ordered Ge1.5SnSi0.5N4 [R-3m] by DFT-PBEsol => enthalpy of mixing ΔH_mix from the R-3m end members Ge3Si3N8 and Ge3Sn3N8 -10.91 meV per atom